First-principles data

Formula; Space group; Theory; Result
monoclinic nickel tetrachloroaluminate; C2/c; r2SCAN+U+rVV10; "3d orbital population per Ni atom (occupied states) 8.3; mean energy of the filled nickel 3d states measured from the valence band edge -3.08 eV; 3p orbital population per Al atom (occupied states) 1.5; 3p orbital population per Cl atom (occupied states) 5.5; mean energy of the filled chlorine 3p states measured from the valence band edge -1.73 eV"
monoclinic Pd4AuAl; C2/m; r²SCAN; "4d orbital population per Pd atom (occupied states) 9.4; occupied Pd 4d band center relative to the Fermi level -2.63 eV; 5d orbital population per Au atom (occupied states) 9.7; occupied Au 5d band center relative to the Fermi level -4.44 eV; 3p orbital population per Al atom (occupied states) 2.0; occupied Al 3p band center relative to the Fermi level -4.02 eV"
orthorhombic Hf6Fe5Ni; Immm; r²SCAN; "5d orbital population per Hf atom (occupied states) 3.1; occupied Hf 5d band center relative to the Fermi level -2.52 eV; 3d orbital population per Fe atom (occupied states) 6.9; occupied Fe 3d band center relative to the Fermi level -1.74 eV; 3d orbital population per Ni atom (occupied states) 8.7; occupied Ni 3d band center relative to the Fermi level -2.70 eV"
monoclinic YSbO4; P21/c; r²SCAN; "2p orbital population per O atom (occupied states) 5.0; mean energy of the filled oxygen 2p states measured from the valence band edge -1.95 eV"